Simulation summary

isolated slab with 5 metal-atom layers built from bulk P21/c Hf0.5Zr0.5O2 in the (-111) orientation, Hf/Zr in alternate layers, double-sided adsorption, 3 NH3 per side, cell area 44 Å² | r²SCAN+rVV10 (remark: the same calculation in HSE06 missed its lab check; sensitive to the arrangement of H; the k-mesh can miss a band edge) | ionisation energy (from the bulk band edge, face with the higher vacuum level): 4.56 eV | ionisation energy (from the bulk band edge, face with the lower vacuum level): 4.54 eV
gas-phase dissociative electron attachment e⁻ + MoCp2(OH)2 → MoCp(OH)2 + Cp⁻ | PBE0-D3(BJ)//ωB97X-D3(BJ) (remark: not checked against measurements; a ground state's spin is unsure) | thermochemical threshold energy at 0 K: 0.67 eV
α-cristobalite SiO2(101) surface with 4.9 single silanol groups/nm², reaction O-H* + TiF4 → O-TiF3* + HF (first ligand exchange), A_cell = 1.63 nm² | transition-state theory on RPBE//r²SCAN+rVV10 (remark: r2SCAN+rVV10 missed its lab check on barriers; the products lie above the transition state) | log10 of the rate of crossing the barrier in s⁻¹ (from the gas at 1 Torr, per free site, 100 °C): -11.8 | log10 of the rate of crossing the barrier in s⁻¹ (from the gas at 1 Torr, per free site, 200 °C): -9.3 | log10 of the rate of crossing the barrier in s⁻¹ (from the gas at 1 Torr, per free site, 300 °C): -7.7 | log10 of the rate of crossing the barrier in s⁻¹ (from the gas at 1 Torr, per free site, 400 °C): -6.6
CHCO(ads) on Ir(111) | r²SCAN+rVV10//rev-vdW-DF2 (remark: the same calculation in rev-vdW-DF2 missed its lab check) | formation energy (against CH4(g), H2O(g) and H2(g)): 2.55 eV